Simulation summary

h-boron nitride (P6$_3$/mmc) (+3.6% shear strain between [11-20] and [0001]) was studied in DFT-LDA, where its energy relative to the unstrained cell equals 0.213 meV/atom and its shear stress equals 0.216 GPa.
Ba2CrO4 (I4/mmm) was studied in r2SCAN meta-GGA, where its net moment equals 0.29 μB/atom.
AuO2F6 (P-1) (at 2 GPa) was studied in HSE06+D3(BJ), where its lowest optical phonon at the zone centre (negative if imaginary) equals 87.49 cm⁻¹.
PdSn$_2$ intermetallic (Fm-3m) (+1.5% uniaxial strain along [001]) was studied in MS0, where its density of states within about 0.2 eV of the Fermi level equals 0.350 states/eV per atom, its mean Fermi velocity equals 9.910 10⁵ m/s, its energy relative to the unstrained cell equals 1.474 meV/atom and its uniaxial stress, positive in tension equals 1.288 GPa.
Within DFT (PBEsol), Ir2In2B (Immm) (at 1.5 GPa) is found to have a lowest optical phonon at the zone centre (negative if imaginary) of 77.81 cm⁻¹.
Within GFN1-xTB (tight binding), GaAl3As3Bi (R3m) (remark: without LO-TO splitting) is found to have a top optical phonon of 334 cm-1.
Within r2SCAN meta-GGA, PbSn intermetallic (R-3m) (-1% uniaxial strain along [1-100]) is found to have a lattice constant c of 46.93 Å, a density of 7.015 g/cm³, a mean distance to the nearest neighbour of 2.902 Å, a shortest distance from Sn to its first shell of neighbours of 2.843 Å, a longest distance from Sn to its first shell of neighbours of 2.930 Å and a mean transverse strain of 0.307 %.
LiScSn2O6 (R3) (+2.4% uniaxial strain along [0001], other dimensions held) was studied in r2SCAN meta-GGA, where its energy relative to the unstrained cell equals 4.902 meV/atom and its uniaxial stress, positive in tension equals 5.641 GPa.
γ′-tetranickel nitride was studied in SevenNet-l3i5 (machine-learned potential), where its energy of formation equals 0.09 eV/atom.
Within DFT (PBEsol), Cr$_2$CuRuNi$_2$Ga$_2$ (C222) (remark: not the ground state) is found to have a lowest optical phonon at the zone centre (negative if imaginary) of 79.69 cm⁻¹.
Hf3S3Se2Te (P3m1) (+1.5% biaxial strain in the (0001) plane) was studied in DFT-LDA, where its density of states within about 0.2 eV of the Fermi level equals 0.191 states/eV per atom, its energy relative to the unstrained cell equals 3.694 meV/atom and its mean in-plane stress, positive in tension equals 1.979 GPa.
Ti$_4$As$_4$Te$_3$Se (C2) was studied in DFT (PBEsol) (remark: doubtful: it relaxed to a cell whose proportions differ from the given one's by over 8%), where its energy of formation equals -0.80 eV/atom.
MgZnSe$_2$ (magnesium zinc selenide) (P-4m2) (+0.75% shear strain between [100] and [001]) was studied in r2SCAN meta-GGA, where its calculated smallest direct gap equals 2.422 eV.
Within AM05+U, Cs$_2$SrZnBr$_6$ (cesium strontium zinc bromide) (Fm-3m) is found to have a mean electron mass of 0.31 m_e.
Within MACE-MPA-0 (machine-learned potential), TiPdNiSi (titanium palladium nickel silicide) (F-43m) (remark: doubtful: the cell is unstable against strain in DFT) is found to have an elastic constant C11 of 119.5 GPa, an elastic constant C12 of 165.5 GPa and an elastic constant C44 of 24.47 GPa.
Within HSE06 hybrid DFT, SrZn$_5$ intermetallic (P6/mmm) is found to have an energy of formation of -0.20 eV/atom.
1T-palladium diselenide (P-3m1) (-1% uniaxial strain along [0001]) was studied in MACE-MPA-0 (machine-learned potential), where its lowest optical phonon at the zone centre (negative if imaginary) equals 98.24 cm⁻¹.
Within SevenNet-l3i5 (machine-learned potential), TaIrGe (F-43m) (+1.6% biaxial strain in the (110) plane) is found to have a volume of 18.4 Å³/atom.
Within DFT (PBEsol), Ta$_4$N$_3$ (tantalum nitride) (I4/mmm) is found to have a volume of 11.6 Å³/atom.
HfNbC$_2$ (hafnium niobium carbide) (R-3m) (+1% biaxial strain in the (11-20) plane) was studied in HSE06 hybrid DFT (remark: doubtful: the average over energy may be far from the value at the Fermi level itself, and can even change the other way), where its density of states within about 0.2 eV of the Fermi level equals 0.276 states/eV per atom.
BiSbSSe2 (P3m1) was studied in PET-OMAD-S+D3(BJ) (machine-learned potential), where its shear modulus (Hill average) equals 18.37 GPa, its Young's modulus (Hill average) equals 48.54 GPa, its elastic constant C11 equals 72.78 GPa, its elastic constant C12 equals 34.20 GPa, its elastic constant C13 equals 33.16 GPa and its elastic constant C33 equals 62.34 GPa.
V$_2$Co intermetallic (I4/mcm) was studied in DFT (PBEsol) (remark: without LO-TO splitting), where its top optical phonon equals 395 cm-1.
Within DFT (PBEsol), Sc$_2$TiGeO$_7$ (Cm) is found to have a bulk modulus of 145 GPa.
Within DFT (PBEsol), Hf$_2$RuPd intermetallic (Fm-3m) is found to have a density of states within about 0.2 eV of the Fermi level of 0.746 states/eV per atom, a mean Fermi velocity of 4.572 10⁵ m/s, a shear modulus (Hill average) of 39.34 GPa, a Young's modulus (Hill average) of 110.4 GPa, an elastic constant C11 of 212.4 GPa and an elastic constant C12 of 177.9 GPa.